* trigonal EuGe3I8 in P3m1: r²SCAN+rVV10 field gradient Vzz (Eu) -4.05 ×10²¹ V/m², field gradient's asymmetry (Eu) 0.00, quadrupole coupling size (Eu) 88.4 MHz, highest NQR line (Eu) 26.5 MHz
* tetragonal Sc2TiZnO in P4/mmm: DFT (r2SCAN) field gradient Vzz (O) 0.56 ×10²¹ V/m², field gradient's asymmetry (O) 0.00, quadrupole coupling size (O) 0.346 MHz, highest NQR line (O) 0.104 MHz
* MgGa6Al5 in C2/m: DFT (r2SCAN) field gradient Vzz (Mg) 0.32 ×10²¹ V/m², field gradient's asymmetry (Mg) 0.41, quadrupole coupling size (Mg) 1.55 MHz, highest NQR line (Mg) 0.452 MHz
* ScInSnI6 in P312: r²SCAN+rVV10 field gradient Vzz (Sc) -0.21 ×10²¹ V/m², field gradient's asymmetry (Sc) 0.00, quadrupole coupling size (Sc) 1.10 MHz, highest NQR line (Sc) 0.235 MHz, field gradient Vzz (In) -0.093 ×10²¹ V/m², field gradient's asymmetry (In) 0.00
* rhombohedral Ca2LaCu2Ge2 in R-3m: r²SCAN+rVV10 field gradient Vzz (Ca) 0.17 ×10²¹ V/m², field gradient's asymmetry (Ca) 0.00, quadrupole coupling size (Ca) 0.164 MHz, highest NQR line (Ca) 0.035 MHz, field gradient Vzz (La) -2.52 ×10²¹ V/m², field gradient's asymmetry (La) 0.00
* tetragonal Sc3Ru2Rh in P4/mmm: DFT (r2SCAN) field gradient Vzz (Ru) 1.16 ×10²¹ V/m², field gradient's asymmetry (Ru) 0.00, quadrupole coupling size (Ru) 12.9 MHz, highest NQR line (Ru) 3.86 MHz, field gradient Vzz (Rh) -2.08 ×10²¹ V/m², field gradient's asymmetry (Rh) 0.00
* triclinic Ba3TiTa2O9 in P-1: r²SCAN+U field gradient Vzz (Ti) 4.22 ×10²¹ V/m², field gradient's asymmetry (Ti) 0.96, quadrupole coupling size (Ti) 25.2 MHz, highest NQR line (Ti) 4.87 MHz, field gradient Vzz (Ta) 2.21 ×10²¹ V/m², field gradient's asymmetry (Ta) 0.75
* LaCu2Si in P63/mmc: DFT (r2SCAN) field gradient Vzz (La) -5.88 ×10²¹ V/m², field gradient's asymmetry (La) 0.00, quadrupole coupling size (La) 29.3 MHz, highest NQR line (La) 6.28 MHz, field gradient Vzz (Cu) 4.38 ×10²¹ V/m², field gradient's asymmetry (Cu) 0.00